r²SCAN+rVV10 predicts that the neutral point defect v_N (site 2 of 3) in ordered Zr0.125Ti0.875N (space group No. 65) (32 atoms per supercell) has a density of states within about 0.4 eV of the Fermi level of 0.414 states/eV per atom.

DFT-r2SCAN gives the Ni-Al-In compound Ni5AlIn2 (space group No. 65) a computed band gap of 0.00 eV.

DFT-HSE06 predicts that BaPb3Mg2F12 (space group Amm2) has a mean distance from Pb to its 12 nearest neighbours of 2.878 Å.

PET-OMat-S (machine-learned potential) predicts that the lead tin telluride PbSn5Te6 (space group No. 12) has a volume of 33.3 Å³ per atom.